DFT results

Crystal & Space group & Case & Method & Remark & Change in the work of rigid separation from the pure host value, per hafnium atom [eV] & Ideal cleavage strength (rigid separation) [GPa] & Change in peak cohesive stress (σ$_{max}$ − σ$_{max}$,pure)/σ$_{max}$,pure [%] \\
\hline
cubic Cu & Fm-3m, #225 & (100) cleavage through a layer of substitutional Hf on Cu sites, 1 Hf per 4 primitive in-plane unit cells (planar density 3.92 × 10¹⁴ cm⁻²), electrically neutral cell, fracture plane between layers initially 1.79 Å apart & DFT-r2SCAN & not checked against measurements & 0.29 & 23.8 & 1.3 \\